{"formula": "Ti6PtTe2", "sg": "P-62m", "xc": "r²SCAN", "orbital-resolved DOS at EF for Ti 3d (eV⁻¹ per Ti atom)": 0.81, "orbital-resolved DOS at EF for Pt 5d (eV⁻¹ per Pt atom)": 0.15, "orbital-resolved DOS at EF for Te 5s (eV⁻¹ per Te atom)": 0.005, "orbital-resolved DOS at EF for Te 5p (eV⁻¹ per Te atom)": 0.028}
{"formula": "Sc6Ni5Ru", "sg": "Cmmm", "xc": "r²SCAN", "orbital-resolved DOS at EF for Sc 3d (eV⁻¹ per Sc atom)": 0.48, "orbital-resolved DOS at EF for Ni 3d (eV⁻¹ per Ni atom)": 0.50, "orbital-resolved DOS at EF for Ru 4d (eV⁻¹ per Ru atom)": 0.40}
{"formula": "WRh5Pt6", "sg": "Immm", "xc": "r²SCAN", "orbital-resolved DOS at EF for W 5d (eV⁻¹ per W atom)": 0.47, "orbital-resolved DOS at EF for Rh 4d (eV⁻¹ per Rh atom)": 1.46, "orbital-resolved DOS at EF for Pt 5d (eV⁻¹ per Pt atom)": 0.94}
{"formula": "Y6Fe2Ge", "sg": "Immm", "xc": "r²SCAN", "orbital-resolved DOS at EF for Y 4d (eV⁻¹ per Y atom)": 0.50, "orbital-resolved DOS at EF for Fe 3d (eV⁻¹ per Fe atom)": 0.41, "orbital-resolved DOS at EF for Ge 4s (eV⁻¹ per Ge atom)": 0.023, "orbital-resolved DOS at EF for Ge 4p (eV⁻¹ per Ge atom)": 0.13}